compound, case, functional, remark, energy of reaction with all species adsorbed separately [eV]
decomposition of chemisorbed OH into hydrogen and oxygen adatoms on Ru(10-15) pre-covered with 8.9 oxygen atoms per nm², surface cell area 1.35 nm², optB88-vdW//rev-vdW-DF2, "not checked against measurements; the layer rearranges into a higher form than its reference, and a lower one may exist; the search may have missed a lower arrangement of the layer", 0.78
reaction Mo(CH2CHCH2)(Cp)* → Mo(Cp)* + CH2CHCH2* on Mo(321), -, optB88-vdW//rev-vdW-DF2, this method puts whole depositions too far uphill, -0.10